First-principles data

KTb₂CuTe₄ (Cmcm) by DFT-r2SCAN -> formation energy from the elements -1.4 eV/atom
B-type gadolinium pyrosilicate by DFT-r2SCAN -> shear modulus of elasticity 52 GPa, Young's modulus (Y) 137 GPa
ordered Sb₂Te₁.₅S₁.₅ (R3m) by phonons at Γ and the response to a field (r2SCAN+D4) -> effective polar phonon frequency in energy units 21 meV
Co₃GaAl₃ (R3̄m) by r2SCAN+DMFT at 600 K with a fixed double counting, paramagnetic, from the conductivity under 0.5 eV -> plasma energy from the DMFT conductivity integrated up to 0.5 eV 4.72 eV
Au₂ThF₈ (P1̄) by Boltzmann equation in r2SCAN+rVV10 -> fraction of the phonon thermal conductivity carried by interband tunneling at 300 K (r2SCAN BTE) 9.43 %, ratio of maximum to minimum directional lattice thermal conductivity at 300 K from the Boltzmann transport equation with the r2SCAN functional 3.64, minimum principal component of κ_ph(300 K) from the BTE at the r²SCAN level 1.19 W/m·K, average relative linewidth ⟨Γ/ω⟩ at 300 K from the r2SCAN phonon Boltzmann equation 3.48 %, direction-averaged lattice thermal conductivity κ_L at 300 K from dispersion-corrected r2SCAN 2.53 W/m·K
CuInTeS (I2₁2₁2₁) by DFT-HSE06 -> calculated VBM–CBM gap 0.8 eV
YNiIr₂Si₂ (Imma) by DFT-r2SCAN -> magnetic moment 0.0 μB per atom
monazite-type neodymium arsenate by derived from first-order quasi-harmonic phonons in HSE06 (with r2SCAN's k-mesh correction) -> mean linear CTE (300–1000 K) mismatch with 5 × 10⁻⁶/K (HSE06) 3.51 ppm/°C
CdGe₂As₂ (R3̄m) by r2SCAN+rVV10 -> theoretical density 6.53 g/cm^3, ΔE vs. competing phases 127 meV/atom, cohesive energy per atom 3.09 eV/atom, D(E_F) 0.24 per eV per atom
LiCu₂Se₂ (P3̄m1) by DFT-r2SCAN -> shear modulus of elasticity 18 GPa, Young's modulus (Y) 49 GPa
Cd5OS4 (I-4m2) by AMSET without the carriers' screening of phonons (r2SCAN's bands fitted to HSE06's, with spin-orbit coupling) -> AMSET electron drift mobility at T = 600 K 79 cm²/Vs, AMSET-calculated power factor (PF) at 600 K, maximised over electron concentration 3.1 μW/(cm K²), AMSET thermopower at n = 10¹⁹ cm⁻³ and T = 600 K -174 μV K⁻¹, peak n-type ZT at 600 K with an assumed lattice thermal conductivity 0.16, AMSET electron mobility along the second-best axis at 600 K 78 cm²/Vs, 1/τ_POP (electrons, pure crystal, 600 K) 106.0 per ps
As2TeSe2 (C2/m) by DFT-HSE06 -> calculated VBM–CBM gap 1.0 eV [experiment: As2TeSe2 (amorphous): optical gap = 1.0 eV (298 K, glass; edge at 15% transmission, 0.178 cm thick (absorption about 8 cm-1), optical transmission)]
Bi₂GeO₅ (Cmc2₁) by DFT-r2SCAN -> shear modulus of elasticity 45 GPa, Young's modulus (Y) 110 GPa
GaTi8N4 (I4/m) by DFT-r2SCAN -> bulk modulus K 181 GPa
La₃Al₅O₁₂ garnet by Boltzmann equation in r2SCAN -> fraction of the phonon thermal conductivity carried by interband tunneling at 300 K (r2SCAN BTE) 12.09 %, ratio of maximum to minimum directional lattice thermal conductivity at 300 K from the Boltzmann transport equation with the r2SCAN functional 1.00, minimum principal component of κ_ph(300 K) from the BTE at the r²SCAN level 7.97 W/m·K, average frequency-normalised phonon broadening at 300 K at the r2SCAN level 1.4 %, orientationally averaged κ_lat at 300 K from r2SCAN 7.97 W/m·K
Zn₃BeTe₄ (I4̄2m), temperature: 300, grain: 20 by Boltzmann equation in r2SCAN+rVV10 -> r2SCAN BTE lattice thermal conductivity at 300 K, averaged over x, y and z 15.81 W/m·K, minimum principal component of κ_ph(300 K) from the BTE at the r²SCAN level 15.14 W/m·K, ratio of maximum to minimum directional lattice thermal conductivity at 300 K from the Boltzmann transport equation with the r2SCAN functional 1.07, average relative linewidth ⟨Γ/ω⟩ at 300 K from the r2SCAN phonon Boltzmann equation 0.69 %, fraction of the phonon thermal conductivity carried by interband tunneling at 300 K (r2SCAN BTE) 0.56 %, average lattice thermal conductivity at 300 K for a grain size of 20 nm (r2SCAN+rVV10) 2.52 W/m·K